Simulation summary

We ran HISS on oxygen vacancy near the Al₂O₃/GaN(0001) interface (0.8 Å into the amorphous Al2O3 from interface 1, the Ga face, (0001), of GaN against Al2O3) (remark: one site in one model; a metastable level in HSE06; a lower structure may be missing; the same calculation in HSE06 missed its lab check) and found that its transition level above valence band of GaN (+2/+1) is 2.66 eV.
When near-interface V_N, SiO₂ on the polar faces of GaN (1.3 Å into the GaN from interface 1, the Ga face, (0001), of GaN against SiO2) is calculated with HISS (remark: one site in one model; the defect moves or rebonds away from this site; includes a wider rearrangement of the stack; the same calculation in HSE06 missed its lab check), the transition level above valence band of GaN (+1/0) is 3.21 eV and the transition level above valence band of GaN (0/-1) is 3.55 eV.
We ran TASK on a Si dangling bond (backed by three N) with P in place of the Si near the interface of Si3N4 on the polar faces of GaN (1.0 Å into the amorphous Si3N4 from interface 2, the N face, (000-1), of GaN against Si3N4) (remark: one site in one model; the glass itself may hold the carrier; the same calculation in HSE06 missed its lab check) and found that its transition level above valence band of GaN (0/-1) is 3.05 eV.